Computed values

Calculations on the reaction Mo(N(CH3)2)2* + H* → Mo(N(CH3)2)* + HN(CH3)2* on Mo/N-terminated β-Mo2N(001) with RPBE//rev-vdW-DF2 (remark: this method puts whole depositions too far uphill) yield a reaction energy relative to isolated adsorbed species, without coadsorbate interactions of 0.72 eV.

With r²SCAN+rVV10//rev-vdW-DF2, we obtain for the bond scission of adsorbed BCl$_3$ that gives BCl$_2$* and Cl* on rhodium (211) (remark: not checked against measurements; the slab's lower magnetic state isn't used) a reaction energy relative to isolated adsorbed species, without coadsorbate interactions of -1.05 eV.

Calculations on the reaction CH3C(CH)O* → CH3CO* + CH* on Ir(211) with RPBE//rev-vdW-DF2 (remark: not checked against measurements) yield a reaction energy relative to isolated adsorbed species, without coadsorbate interactions of -0.51 eV.

With rev-vdW-DF2//r²SCAN+rVV10, we obtain for the reaction Ru(tmm)(CO)3 → Ru(tmm)(CO)2* + CO* (Ru(tmm)(CO)3 = tricarbonyl(trimethylenemethane)ruthenium) at a full inhibitor layer of HCOOH (bound by HCOOH → CHO2* + ½ H2; 5.6 per nm²), less one molecule per cell, on pristine (100) surface of TiN (A = 1.78 nm² per cell) (remark: not checked against measurements) an energy change of reaction from isolated reactants to adsorbed products of 0.29 eV.

Calculations on the TiSi$_2$(131) surface step SiHF(ad) → SiF(ad) + H(ad) (Strukturbericht C54, Si/Ti-terminated, cell edges a < b < c) with r²SCAN+rVV10//rev-vdW-DF2 (remark: not checked against measurements) yield a reaction energy relative to isolated adsorbed species, without coadsorbate interactions of 0.21 eV.

Calculations on the reaction BH3(g) → BH2* + H* (dissociative adsorption) at two neighbouring top atoms (bare Si and bare Si) on otherwise H-terminated 4H-SiC(0001) (A = 0.98 nm² per surface cell) with rev-vdW-DF2//r²SCAN+rVV10 (remark: not checked against measurements; its electronic state is in doubt) yield a reaction energy relative to the separated reactants of -2.88 eV.

Calculations on the etch step *MoI3 + *I → MoI4(g) (the Mo is an adatom, and takes I from the terrace) on I-covered Mo(110) (3.6 I atoms per nm² on the terrace) (surface area of 1.12 nm² per cell) with r²SCAN+rVV10 (remark: not checked against measurements; the open-shell product is less sure) yield a ΔE$_{rxn}$ (to separated products) of 6.93 eV and an E$_{des}$(product) of 6.98 eV.

With r²SCAN+rVV10, we obtain for the reaction [C2H5O]* + MoOCl4 → Cl* + [C2H5O]MoOCl3 at a full inhibitor layer of ethanol (bound by EtOH + OH* → C2H5O* + H2O; 5.4 per nm²), less one molecule per cell, on amorphous Al$_2$O$_3$ with 7.2 OH/nm² (A = 1.11 nm² per cell) (remark: not checked against measurements; in the adsorbed product the ligand only bridges to the surface; one patch of a glass that a learned potential made; the slab has a lower form) an energy change of reaction from isolated reactants to adsorbed products of -0.64 eV.